Simulation summary

formula	case	theory	remark	result
α-cristobalite SiO2(101) with 4.9 single silanols per nm²	band of the Si-O stretch of OH bonded to Si (mixed with the motion of the slab's own bonds; the lower in wavenumber of 2 such; 2 modes per cell) at the reacting site after the step O-H* + Si(nPr)(OMe)3 → O-Si(nPr)(OMe)2* + MeOH, 1.6 nm² cell	PBEsol	not checked against measurements; the product may have lower forms	IR intensity per cell from the dynamic dipole normal to the surface 69 km/mol
bare (0001) surface of β-Si3N4	band of the C-H stretch of CH3 bonded to N (the lower in wavenumber of 2 such; one mode per cell) at the reacting site after the step SiMe3(NMe2) → SiMe3* + NMe2*, 1.5 nm² supercell	PBEsol	not checked against measurements; the product may have lower forms; rough, from few k-points	IR intensity per cell summed over both in-plane directions 160 km/mol